{"compound": "W diffusion along the coincidence interface of Ru(0001) with Al-terminated α-Al2O3(0001)", "system": "matched at 3:1 surface cells, rotated by 30°, Al2O3 strained by -1.6% and -1.6%", "method": "GGA-PBEsol", "remark": "the same calculation in r2SCAN missed its lab check; an idealized interface; not relaxed in its magnetic state; the cell's two interfaces act on each other across the thin layer", "migration barrier of the pair of substitutional W and a vacancy on Ru sites (along [2-1-10]) [eV]": 2.44, "migration barrier of the pair of substitutional W and a vacancy on Ru sites (along [01-10]) [eV]": 2.44}